| Compound | Case | Method | Remark | C_Q(¹⁷O) [MHz] | η$_Q$ |
|---|---|---|---|---|---|
| InGaZnO$_4$ (amorphous) | O atom (bonded to 2 In, 1 Ga and 1 Zn; to 2 In and 1 Ga without the defect; 2.60 Å from the defect) at interstitial H (charge -1; as H on metal; nearest metals Ga at 1.7 Å, Zn at 1.8 Å, Ga at 2.9 Å, Zn at 2.9 Å and Ga at 3.2 Å) | r2SCAN | such values missed their lab check; a learned potential made the glass; usually not the lowest form at this charge | 3.25 | 0.83 |